- orthorhombic Rb2PuCl5 in Pnma: r2SCAN+U energy above hull (E_hull) 0.0 meV per atom, theoretical density 4.07 g/cm³